Compound  System  Method  Remark  Result
elementary step CH3NH* + * → CH3N* + H* on Ni(111)  -  harmonic transition-state theory on r2SCAN+rVV10//rev-vdW-DF2  the same calculation in rev-vdW-DF2 missed its lab check on barriers  base-10 logarithm of the forward reaction rate constant in s⁻¹ at 200 °C 8.1; base-10 logarithm of the forward reaction rate constant in s⁻¹ at 300 °C 9.1; base-10 logarithm of the forward reaction rate constant in s⁻¹ at 400 °C 9.8; log10 kb (s⁻¹ per site, unit coverages) at 300 °C 4.0
GaN  defect pair of Sc incorporated on the Ga sublattice and a missing N atom (Sc_Ga–V_N), net magnetization 0 μB (q = +3), 1 μB (q = +2), metastable geometry for q = +2  HSE06  the pair isn't bound at some charges; one vibration describes it poorly; such barriers missed their lab check, and real ones can be far lower  Marcus electron-capture barrier, q = +3 0.75 eV; classical barrier for hole capture at charge state +2 (configuration-coordinate diagram) 0.16 eV; Marcus barrier height for hole trapping at the defect with charge +2 0.08 eV
gaseous HfF  name: hafnium monofluoride  r2SCAN-D4//ωB97X-D3(BJ)  not checked against measurements  vertical IE 7.11 eV; first adiabatic ionization energy 7.02 eV; vertical electron affinity 0.36 eV
α-cristobalite SiO2(101) with 4.9 single silanols per nm²  band of the O-H stretch of weakly hydrogen-bonded OH bonded to Si (2 modes per cell) at the reacting site before the step O-H* + HfCl4 → O-HfCl3* + HCl, 1.6 nm² cell  rev-vdW-DF2  -  avg. bond length (stretching bonds) 0.981 Å